Simulation summary

orthorhombic ordered PbS0.8Se0.2 (Immm, #71), (010) surface, 5.9 Å slab; PET-OMat-S (machine-learned potential); surface energy 0.09 J/m²
orthorhombic Al3PSb2 (Imm2, #44), (100) surface, 4.2 Å slab; LAK (remark: doubtful: it includes the strain energy of another functional's geometry); surface energy 0.57 J/m²
orthorhombic hafnium germanate (Cmmm, #65), (100) surface, 6.5 Å slab; GGA-PBEsol; surface energy 0.80 J/m²
B1 lead monoselenide, (110) surface, 8.6 Å slab; r²SCAN+rVV10 (remark: doubtful: it includes the strain energy of another functional's geometry); surface energy 0.45 J/m²
hexagonal tantalum disilicide, (0001) surface, 8.7 Å slab; PET-OMat-S (machine-learned potential); surface energy 1.96 J/m²
CdMnTe2 (Pmn21), (100) surface, 6.9 Å film; PBE+U (remark: not the ground state; doubtful: it includes the strain energy of another functional's geometry); surface energy 0.24 J/m²
hexagonal BaAgBi (P63/mmc, #194), (11-20) surface, 7.4 Å slab; SevenNet-l3i5+D3(BJ) (machine-learned potential); surface energy 0.72 J/m²
Zr (Fm-3m), (111) surface, 7.7 Å film; PET-MAD-S 1.6 (machine-learned potential); surface energy 1.70 J/m² [experimental value: Zr (α (hcp), P63/mmc): mean surface energy 1.9 J/m²]